[r²SCAN] AuBe5-type Ni5Zr in No. 216: density = 8.70 g/cm³, energy above competing phases = 0 meV/atom, cohesive energy = 5.11 eV/atom, states at Fermi level = 0.66 per eV per atom
[r2SCAN+rVV10] F33Li25Na8 in No. 164: net moment = 0.0 μB per atom
[r²SCAN] O25P6Si5 in No. 148: energy of formation = -2.6 eV per atom
[r²SCAN] ThTaO4Cl in P21/m: energy of formation = -3.3 eV per atom